{"compound": "W(110) (clean surface)", "system": "ordered monolayer of the phosphonic acid C4H11O3P (R-PO(OH)2 → RPO3* + H2, R = butyl), areal density 4.04 nm⁻², 2-molecule supercell", "method": "rev-vdW-DF2", "remark": "this kind of calculation missed its lab check", "coating thickness t (highest atom of the surface before coating to highest atom of the monolayer, H ignored) [Å]": 7.2}
{"compound": "pristine (111) face of Cu2O", "system": "ordered monolayer of the thiol C11H22S (R-SH → RS* + H*, R = undec-10-enyl, H* on a surface anion), areal density 4.84 nm⁻², 3-molecule supercell", "method": "rev-vdW-DF2", "remark": "this kind of calculation missed its lab check; a non-stoichiometric surface may be more stable; the molecules pull a cation off the surface, and may etch it", "coating thickness t (highest atom of the surface before coating to highest atom of the monolayer, H ignored) [Å]": 13.4}
{"compound": "Mo(110) (clean surface)", "system": "ordered monolayer of the alkyne C6H10 (R-C≡CH → RCC* + ½ H2, R = butyl), areal density 3.58 nm⁻², 1-molecule supercell", "method": "rev-vdW-DF2", "remark": "this kind of calculation missed its lab check", "coating thickness t (highest atom of the surface before coating to highest atom of the monolayer, H ignored) [Å]": 5.4}
{"compound": "Cu(111) (clean surface)", "system": "ordered monolayer of the sulfonic acid C4H10O3S (R-SO3H → RSO3* + ½ H2, R = butyl), areal density 5.21 nm⁻², 2-molecule supercell", "method": "rev-vdW-DF2", "remark": "this kind of calculation missed its lab check", "coating thickness t (highest atom of the surface before coating to highest atom of the monolayer, H ignored) [Å]": 7.5}
{"compound": "pristine (100) face of TiN", "system": "ordered monolayer of the amine C18H39N (R-NH2 → RNH2*, R = octadecyl), areal density 4.48 nm⁻², 2-molecule supercell", "method": "rev-vdW-DF2", "remark": "this kind of calculation missed its lab check", "coating thickness t (highest atom of the surface before coating to highest atom of the monolayer, H ignored) [Å]": 20.4}
{"compound": "clean (001) surface of monoclinic HfO2", "system": "ordered monolayer of the phosphonic acid C12H11O3P (R-PO(OH)2 → RPO3H* + H*, R = biphenyl-4-yl, H* on a surface anion), areal density 2.53 nm⁻², 2-molecule supercell", "method": "rev-vdW-DF2", "remark": "this kind of calculation missed its lab check; protons moved, so the layer isn't quite the equation's product; includes a rearrangement of the surface", "coating thickness t (highest atom of the surface before coating to highest atom of the monolayer, H ignored) [Å]": 6.7}
{"compound": "bare wurtzite ZnO(10-10)", "system": "ordered monolayer of the thiol C12H26S (R-SH → RS* + H*, R = dodecyl, H* on a surface anion), areal density 2.98 nm⁻², 1-molecule supercell", "method": "rev-vdW-DF2", "remark": "this kind of calculation missed its lab check", "coating thickness t (highest atom of the surface before coating to highest atom of the monolayer, H ignored) [Å]": 9.8}
{"compound": "bare α-Al2O3(0001)", "system": "ordered monolayer of the carboxylic acid C13H26O2 (R-COOH → RCOO* + H*, R = dodecyl, H* on a surface anion), 2.56 molecules per nm², 1 per cell", "method": "rev-vdW-DF2", "remark": "this kind of calculation missed its lab check", "coating thickness t (highest atom of the surface before coating to highest atom of the monolayer, H ignored) [Å]": 10.5}